Relaxed structures from a DFT study of B2H6 adsorbed on bare Al(111)

They can include metastable forms and reference structures, such as a clean host or a free molecule. Learned potentials proposed many of the starting structures, and made any amorphous part.

A slab (Al64B2H6), relaxed in r2SCAN+rVV10 with the first 32 atoms held:
72
Lattice="11.281 0 0 -5.6405 9.7697 0 0 0 28" pbc="T T F"
Al 0 1.628 5
Al 2.82 1.628 5
Al 5.641 1.628 5
Al 8.461 1.628 5
Al -1.41 4.071 5
Al 1.41 4.071 5
Al 4.23 4.071 5
Al 7.051 4.071 5
Al -2.82 6.513 5
Al 0 6.513 5
Al 2.82 6.513 5
Al 5.641 6.513 5
Al -4.23 8.956 5
Al -1.41 8.956 5
Al 1.41 8.956 5
Al 4.23 8.956 5
Al 1.41 0.814 7.303
Al 4.23 0.814 7.303
Al 7.051 0.814 7.303
Al 9.871 0.814 7.303
Al 0 3.257 7.303
Al 2.82 3.257 7.303
Al 5.641 3.257 7.303
Al 8.461 3.257 7.303
Al -1.41 5.699 7.303
Al 1.41 5.699 7.303
Al 4.23 5.699 7.303
Al 7.051 5.699 7.303
Al -2.82 8.141 7.303
Al 0 8.141 7.303
Al 2.82 8.141 7.303
Al 5.641 8.141 7.303
Al 2.807 0.008 9.626
Al 5.623 0.011 9.62
Al 8.451 0.01 9.617
Al 11.27 0.007 9.624
Al 1.398 2.448 9.624
Al 4.217 2.45 9.625
Al 9.858 2.45 9.62
Al 7.037 2.451 9.623
Al -0.013 4.89 9.616
Al 2.809 4.889 9.619
Al 5.629 4.892 9.624
Al 8.446 4.893 9.622
Al -1.427 7.337 9.621
Al 1.397 7.335 9.607
Al 4.221 7.335 9.621
Al 7.038 7.335 9.625
Al 8.442 1.639 11.948
Al -1.429 4.081 11.946
Al 1.393 4.082 11.95
Al -0.021 6.524 11.929
Al 2.805 6.522 11.932
Al 1.39 8.971 11.922
Al -0.018 1.638 11.951
Al 2.802 1.639 11.958
Al 5.621 1.639 11.955
Al 4.213 4.081 11.955
Al 7.032 4.081 11.956
Al -2.839 6.524 11.955
Al 5.623 6.522 11.957
Al -4.249 8.966 11.958
Al -1.429 8.966 11.959
Al 4.212 8.964 11.954
H 1.452 7.628 14.754
H -0.099 6.495 15.44
H 2.782 6.261 15.478
B 2.294 7.32 15.716
B 0.547 7.463 15.692
H 0.039 8.514 15.918
H 2.958 8.277 15.956
H 1.39 7.18 16.663

A slab (Al64B2H6), relaxed in r2SCAN+rVV10 with the first 32 atoms held:
72
Lattice="11.281 0 0 -5.6405 9.7697 0 0 0 28" pbc="T T F"
Al 0 1.628 5
Al 2.82 1.628 5
Al 5.641 1.628 5
Al 8.461 1.628 5
Al -1.41 4.071 5
Al 1.41 4.071 5
Al 4.23 4.071 5
Al 7.051 4.071 5
Al -2.82 6.513 5
Al 0 6.513 5
Al 2.82 6.513 5
Al 5.641 6.513 5
Al -4.23 8.956 5
Al -1.41 8.956 5
Al 1.41 8.956 5
Al 4.23 8.956 5
Al 1.41 0.814 7.303
Al 4.23 0.814 7.303
Al 7.051 0.814 7.303
Al 9.871 0.814 7.303
Al 0 3.257 7.303
Al 2.82 3.257 7.303
Al 5.641 3.257 7.303
Al 8.461 3.257 7.303
Al -1.41 5.699 7.303
Al 1.41 5.699 7.303
Al 4.23 5.699 7.303
Al 7.051 5.699 7.303
Al -2.82 8.141 7.303
Al 0 8.141 7.303
Al 2.82 8.141 7.303
Al 5.641 8.141 7.303
Al 2.808 0.008 9.625
Al 5.627 0.009 9.621
Al 8.449 0.007 9.621
Al 11.27 0.006 9.624
Al 1.399 2.446 9.621
Al 4.218 2.45 9.624
Al 9.859 2.447 9.617
Al 7.037 2.45 9.622
Al -0.012 4.893 9.608
Al 2.812 4.892 9.62
Al 5.628 4.893 9.625
Al 8.444 4.895 9.62
Al -1.426 7.337 9.62
Al 1.4 7.336 9.617
Al 4.219 7.335 9.624
Al 7.037 7.335 9.626
Al 8.443 1.64 11.947
Al -1.431 4.082 11.927
Al 1.397 4.079 11.931
Al -0.019 6.526 11.93
Al 1.392 8.966 11.947
Al -0.016 1.64 11.953
Al 2.804 1.639 11.957
Al 5.623 1.639 11.954
Al 4.214 4.08 11.956
Al 7.032 4.082 11.954
Al -2.839 6.525 11.956
Al 2.802 6.522 11.953
Al 5.622 6.524 11.959
Al -4.248 8.967 11.958
Al -1.428 8.967 11.953
Al 4.213 8.967 11.952
H 0.006 4.771 14.74
H -1.812 4.894 15.65
H -0.554 6.547 15.569
B -0.723 5.372 15.654
B 0.674 4.319 15.778
H 1.761 4.803 15.772
H 0.509 3.144 15.853
H -0.058 4.915 16.695

A slab (Al64B2H6), relaxed in r2SCAN+rVV10 with the first 32 atoms held:
72
Lattice="11.281 0 0 -5.6405 9.7697 0 0 0 28" pbc="T T F"
Al 0 1.628 5
Al 2.82 1.628 5
Al 5.641 1.628 5
Al 8.461 1.628 5
Al -1.41 4.071 5
Al 1.41 4.071 5
Al 4.23 4.071 5
Al 7.051 4.071 5
Al -2.82 6.513 5
Al 0 6.513 5
Al 2.82 6.513 5
Al 5.641 6.513 5
Al -4.23 8.956 5
Al -1.41 8.956 5
Al 1.41 8.956 5
Al 4.23 8.956 5
Al 1.41 0.814 7.303
Al 4.23 0.814 7.303
Al 7.051 0.814 7.303
Al 9.871 0.814 7.303
Al 0 3.257 7.303
Al 2.82 3.257 7.303
Al 5.641 3.257 7.303
Al 8.461 3.257 7.303
Al -1.41 5.699 7.303
Al 1.41 5.699 7.303
Al 4.23 5.699 7.303
Al 7.051 5.699 7.303
Al -2.82 8.141 7.303
Al 0 8.141 7.303
Al 2.82 8.141 7.303
Al 5.641 8.141 7.303
Al 2.808 0.007 9.625
Al 5.627 0.009 9.622
Al 8.448 0.008 9.62
Al 11.27 0.006 9.624
Al 1.398 2.447 9.618
Al 4.219 2.45 9.624
Al 9.857 2.447 9.619
Al 7.037 2.451 9.623
Al -0.014 4.893 9.607
Al 2.812 4.893 9.616
Al 5.629 4.893 9.625
Al 8.444 4.895 9.623
Al -1.427 7.337 9.621
Al 1.399 7.337 9.615
Al 4.22 7.335 9.623
Al 7.038 7.335 9.627
Al 8.443 1.639 11.949
Al -1.431 4.081 11.93
Al 1.396 4.081 11.926
Al -0.018 6.527 11.929
Al 2.803 6.523 11.947
Al 1.392 8.968 11.945
Al -0.017 1.64 11.953
Al 2.804 1.64 11.955
Al 5.623 1.64 11.956
Al 4.214 4.081 11.955
Al 7.032 4.082 11.958
Al -2.837 6.524 11.962
Al 5.623 6.524 11.958
Al -4.247 8.967 11.959
Al -1.428 8.967 11.956
Al 4.213 8.967 11.95
H -0.169 4.747 14.835
H 1.669 3.987 15.303
H 0.49 6.613 15.337
B 0.559 4.101 15.719
B -0.159 5.7 15.741
H -0.063 3.165 16.108
H -1.267 5.849 16.144
H 0.536 5.04 16.643

A slab (Al64B2H6), relaxed in r2SCAN+rVV10 with the first 32 atoms held:
72
Lattice="11.281 0 0 -5.6405 9.7697 0 0 0 28" pbc="T T F"
Al 0 1.628 5
Al 2.82 1.628 5
Al 5.641 1.628 5
Al 8.461 1.628 5
Al -1.41 4.071 5
Al 1.41 4.071 5
Al 4.23 4.071 5
Al 7.051 4.071 5
Al -2.82 6.513 5
Al 0 6.513 5
Al 2.82 6.513 5
Al 5.641 6.513 5
Al -4.23 8.956 5
Al -1.41 8.956 5
Al 1.41 8.956 5
Al 4.23 8.956 5
Al 1.41 0.814 7.303
Al 4.23 0.814 7.303
Al 7.051 0.814 7.303
Al 9.871 0.814 7.303
Al 0 3.257 7.303
Al 2.82 3.257 7.303
Al 5.641 3.257 7.303
Al 8.461 3.257 7.303
Al -1.41 5.699 7.303
Al 1.41 5.699 7.303
Al 4.23 5.699 7.303
Al 7.051 5.699 7.303
Al -2.82 8.141 7.303
Al 0 8.141 7.303
Al 2.82 8.141 7.303
Al 5.641 8.141 7.303
Al 2.804 0.01 9.622
Al 5.629 0.009 9.619
Al 8.45 0.008 9.624
Al 11.267 0.008 9.626
Al 1.397 2.449 9.625
Al 7.037 2.45 9.621
Al 9.859 2.448 9.623
Al 4.216 2.451 9.623
Al -0.011 4.888 9.616
Al 2.808 4.892 9.625
Al 5.625 4.892 9.622
Al 8.446 4.889 9.616
Al -1.424 7.337 9.607
Al 1.402 7.336 9.617
Al 4.217 7.335 9.625
Al 7.033 7.337 9.618
Al 5.621 1.639 11.948
Al -1.428 4.083 11.949
Al 7.031 4.081 11.948
Al -2.843 6.523 11.922
Al -0.013 6.523 11.917
Al -1.428 8.967 11.938
Al -0.018 1.64 11.958
Al 2.802 1.639 11.956
Al 8.443 1.64 11.951
Al 1.392 4.082 11.957
Al 4.211 4.081 11.956
Al 2.803 6.524 11.956
Al 5.621 6.524 11.954
Al -4.249 8.966 11.957
Al 1.394 8.966 11.952
Al 4.213 8.967 11.958
H -1.313 6.903 14.728
H -3.074 6.462 15.648
H -1.468 5.144 15.744
B -1.905 6.25 15.703
B -0.79 7.604 15.709
H -1.223 8.711 15.658
H 0.379 7.389 15.755
H -1.387 6.955 16.688

A slab (Al64B2H6), relaxed in rev-vdW-DF2 with the first 32 atoms held:
72
Lattice="11.4311 0 0 -5.7155 9.8996 0 0 0 28.3724" pbc="T T F"
Al 0 1.65 5.066
Al 2.857 1.65 5.066
Al 5.716 1.65 5.066
Al 8.573 1.65 5.066
Al -1.429 4.125 5.066
Al 1.429 4.125 5.066
Al 4.286 4.125 5.066
Al 7.145 4.125 5.066
Al -2.857 6.6 5.066
Al 0 6.6 5.066
Al 2.857 6.6 5.066
Al 5.716 6.6 5.066
Al -4.286 9.075 5.066
Al -1.429 9.075 5.066
Al 1.429 9.075 5.066
Al 4.286 9.075 5.066
Al 1.429 0.825 7.4
Al 4.286 0.825 7.4
Al 7.145 0.825 7.4
Al 10.002 0.825 7.4
Al 0 3.3 7.4
Al 2.858 3.3 7.4
Al 5.716 3.3 7.4
Al 8.573 3.3 7.4
Al -1.429 5.775 7.4
Al 1.429 5.775 7.4
Al 4.286 5.775 7.4
Al 7.145 5.775 7.4
Al -2.857 8.249 7.4
Al 0 8.249 7.4
Al 2.858 8.249 7.4
Al 5.716 8.249 7.4
Al 5.717 0.001 9.746
Al -1.419 2.469 9.75
Al 0.008 4.939 9.741
Al 2.87 4.939 9.75
Al -1.428 7.423 9.747
Al 1.439 7.418 9.727
Al 2.873 9.898 9.741
Al 1.44 2.467 9.757
Al 4.295 2.47 9.758
Al 7.151 2.472 9.752
Al -2.853 4.945 9.752
Al 5.725 4.944 9.757
Al -4.278 7.419 9.758
Al 4.302 7.42 9.75
Al -5.703 9.894 9.756
Al -2.851 9.895 9.759
Al 0.021 1.638 12.126
Al 2.879 1.638 12.137
Al 5.735 1.639 12.128
Al 8.594 1.639 12.115
Al -1.41 4.112 12.113
Al 1.45 4.114 12.121
Al 4.308 4.113 12.134
Al 7.164 4.112 12.129
Al -2.839 6.587 12.126
Al 0.015 6.586 12.079
Al 2.881 6.586 12.097
Al 5.736 6.586 12.133
Al -4.265 9.062 12.137
Al -1.408 9.062 12.129
Al 1.449 9.07 12.068
Al 4.308 9.062 12.124
H 1.301 7.729 14.831
H -0.064 6.415 15.615
H 2.839 6.631 15.63
B 0.432 7.489 15.797
B 2.187 7.62 15.807
H -0.234 8.469 15.963
H 2.698 8.688 15.979
H 1.316 7.399 16.778

A slab (Al64B2H6), relaxed in vdW-DF2 with the first 32 atoms held:
72
Lattice="11.5698 0 0 -5.7849 10.0198 0 0 0 28.7168" pbc="T T F"
Al 0 1.67 5.128
Al 2.892 1.67 5.128
Al 5.785 1.67 5.128
Al 8.678 1.67 5.128
Al -1.446 4.175 5.128
Al 1.446 4.175 5.128
Al 4.338 4.175 5.128
Al 7.231 4.175 5.128
Al -2.892 6.68 5.128
Al 0 6.68 5.128
Al 2.892 6.68 5.128
Al 5.785 6.68 5.128
Al -4.338 9.185 5.128
Al -1.446 9.185 5.128
Al 1.446 9.185 5.128
Al 4.338 9.185 5.128
Al 1.446 0.835 7.49
Al 4.338 0.835 7.49
Al 7.231 0.835 7.49
Al 10.124 0.835 7.49
Al 0 3.34 7.49
Al 2.892 3.34 7.49
Al 5.785 3.34 7.49
Al 8.678 3.34 7.49
Al -1.446 5.845 7.49
Al 1.446 5.845 7.49
Al 4.338 5.845 7.49
Al 7.231 5.845 7.49
Al -2.892 8.349 7.49
Al 0 8.349 7.49
Al 2.892 8.349 7.49
Al 5.785 8.349 7.49
Al 1.469 7.499 9.843
Al -1.422 2.493 9.869
Al 1.472 2.49 9.877
Al 4.362 2.492 9.879
Al 7.253 2.496 9.872
Al -2.872 4.997 9.872
Al 0.022 4.991 9.863
Al 2.92 4.989 9.867
Al 5.811 4.995 9.877
Al -4.314 7.501 9.879
Al -1.431 7.504 9.867
Al 4.371 7.501 9.866
Al -5.757 10.007 9.875
Al -2.871 10.008 9.88
Al 0.014 10.014 9.862
Al 2.922 10.013 9.856
Al 0.036 6.657 12.24
Al 2.936 6.656 12.241
Al 1.485 9.169 12.212
Al 0.039 1.649 12.284
Al 2.932 1.649 12.3
Al 5.825 1.649 12.288
Al 8.717 1.649 12.273
Al -1.407 4.153 12.273
Al 1.487 4.154 12.281
Al 4.381 4.153 12.295
Al 7.272 4.152 12.291
Al -2.853 6.656 12.289
Al 5.827 6.656 12.294
Al -4.299 9.162 12.299
Al -1.407 9.163 12.286
Al 4.379 9.162 12.276
H 1.509 7.909 15.205
H 0.189 6.661 16.124
H 3.093 6.956 16.06
B 0.656 7.747 16.193
B 2.42 7.926 16.153
H 2.893 9.009 16.213
H -0.022 8.713 16.277
H 1.566 7.77 17.145
